Simulation summary

amorphous Si3N4, surface groups: 4.3 NH2/nm² + 4.3 NH/nm², reaction N-H* + CoCp(CO)2 → N-Co(CO)2* + CpH (CoCp(CO)2 = dicarbonyl(cyclopentadienyl)cobalt), A = 1.16 nm², P = 10 Pa by transition-state theory on ωB97M-V//r²SCAN+rVV10 (remark: r2SCAN+rVV10 missed its lab check on sticking probabilities; its edge-sharing tetrahedra may be unusually reactive; one patch of a glass that a learned potential made; the slab has a lower form; with estimated vibrations) -> log10 of the rate constant from the adsorbed state in s⁻¹ at 250 °C -8.2
amorphous HfO2 with 6.7 OH/nm², reaction BuSH → SBu* + H* (by S-H scission; BuSH = butanethiol), A = 1.19 nm², P = 10 Pa by transition-state theory on rev-vdW-DF2//r²SCAN+rVV10 (remark: this method missed its lab check on sticking probabilities; one patch of a glass that a learned potential made; with estimated vibrations) -> log10 of the rate constant from the adsorbed state in s⁻¹ at 250 °C 10.5
amorphous SiO2 with 4.1 OH/nm², reaction [C4H7O2]* + HfCl4 → Cl* + [C4H7O2]HfCl3 at a full inhibitor layer of butanoic acid (bound by nPrCOOH + OH* → C4H7O2* + H2O; 3.4 per nm²), less one molecule per cell,, A = 1.45 nm², P = 10 Pa by transition-state theory on ωB97M-V//r²SCAN+rVV10 (remark: not checked against measurements; a higher saddle may lie on the way; an unconfirmed saddle; one patch of a glass that a learned potential made; the slab has a lower form; with estimated vibrations) -> log10 of the rate constant from the adsorbed state in s⁻¹ at 250 °C -5.9
clean W(110), reaction [C5H14NSi]* + Ru(EtCp)2 → EtCp* + [C5H14NSi]Ru(EtCp)* (Ru(EtCp)2 = bis(ethylcyclopentadienyl)ruthenium) at a full inhibitor layer of (dimethylamino)trimethylsilane (bound by SiMe3(NMe2) → SiC5H14N* + ½ H2; 2.0 per nm²), A = 1.48 nm², P = 10 Pa by transition-state theory on optB88-vdW//r²SCAN+rVV10 (remark: not checked against measurements; from a constrained structure, not a true saddle; with estimated vibrations) -> log10 of the rate constant from the adsorbed state in s⁻¹ at 250 °C -35.1
amorphous Al2O3 with 7.2 OH/nm², reaction O-[C4H12NSi]* + AlMe2(OiPr) → O-AlMe(OiPr)* + [C4H12NSi]Me (AlMe2(OiPr) = isopropoxodimethylaluminium) at a full inhibitor layer of bis(dimethylamino)dimethylsilane (bound by SiMe2(NMe2)2 + H* → SiC4H12N* + C2H7N; 1.8 per nm²), less one molecule per cell,, A = 1.11 nm², P = 10 Pa by transition-state theory on optB88-vdW//r²SCAN+rVV10 (remark: not checked against measurements; from a constrained structure, not a true saddle; one patch of a glass that a learned potential made; other bonds change too; the slab has a lower form; with estimated vibrations) -> log10 of the rate constant from the adsorbed state in s⁻¹ at 250 °C -4.1
bare TiN(100), reaction Mo(NtBu)2(NMe2)2 → Mo(NtBu)2(NMe2)* + NMe2* (Mo(NtBu)2(NMe2)2 = bis(tert-butylimido)bis(dimethylamido)molybdenum) at a full inhibitor layer of butylphosphonic acid (bound by BuPO3H2 → PC4H10O3* + ½ H2; 5.6 per nm²), less one molecule per cell,, 1.78 nm² cell, gas at 10 Pa by transition-state theory on rev-vdW-DF2//r²SCAN+rVV10 (remark: not checked against measurements; from a constrained structure, not a true saddle; with estimated vibrations) -> log10 of the rate constant from the adsorbed state in s⁻¹ at 250 °C -63.1
clean Ru(0001), reaction Ru(dmbd)(CO)3 → Ru(dmbd)(CO)2* + CO* (Ru(dmbd)(CO)3 = tricarbonyl(2,3-dimethylbutadiene)ruthenium) at a full inhibitor layer of ethanol (bound by EtOH → C2H5O* + ½ H2; 5.7 per nm²), less one molecule per cell,, A = 1.57 nm², P = 10 Pa by transition-state theory on optB88-vdW//r²SCAN+rVV10 (remark: not checked against measurements; from a constrained structure, not a true saddle; the inhibitors move aside, over an unknown barrier; the rate leaves out the wait in a deeper state, so may be far too fast; the top may be a constrained point on the way into the layer; with estimated vibrations) -> log10 of the rate constant from the adsorbed state in s⁻¹ at 250 °C -4.7
amorphous Ta2O5 with 4.7 OH/nm², reaction O-[C4H12NSi]* + MoO2Cl2 → O-MoO2Cl* + [C4H12NSi]Cl at a full inhibitor layer of bis(dimethylamino)dimethylsilane (bound by SiMe2(NMe2)2 + H* → SiC4H12N* + C2H7N; 3.1 per nm²), less one molecule per cell,, A = 1.27 nm², P = 10 Pa by transition-state theory on optB88-vdW//r²SCAN+rVV10 (remark: not checked against measurements; one patch of a glass that a learned potential made; the slab has a lower form; with estimated vibrations) -> log10 of the rate constant from the adsorbed state in s⁻¹ at 400 °C 1.0
amorphous WO3, OH coverage 4.1 nm⁻² (native WOx model), reaction Mo(NtBu)2(NMe2)2 → Mo(NtBu)2(NMe2)* + NMe2* (Mo(NtBu)2(NMe2)2 = bis(tert-butylimido)bis(dimethylamido)molybdenum), A = 1.46 nm², P = 10 Pa by transition-state theory on rev-vdW-DF2//r²SCAN+rVV10 (remark: this method missed its lab check on sticking probabilities; a lower path may exist; one patch of a glass that a learned potential made; with estimated vibrations) -> log10 of the rate constant from the adsorbed state in s⁻¹ at 250 °C 9.7
clean Cu(111), reaction [C2H5O]* + Ru(EtCp)2 → EtCp* + [C2H5O]Ru(EtCp) (Ru(EtCp)2 = bis(ethylcyclopentadienyl)ruthenium) at a full inhibitor layer of ethanol (bound by EtOH → C2H5O* + ½ H2; 4.7 per nm²), less one molecule per cell,, A = 1.48 nm², P = 10 Pa by transition-state theory on rev-vdW-DF2//r²SCAN+rVV10 (remark: not checked against measurements; a lower path may exist; an inhibitor lifts off the surface, over an unknown barrier; from a constrained structure, not a true saddle; with estimated vibrations) -> log10 of the rate constant from the adsorbed state in s⁻¹ at 250 °C -10.0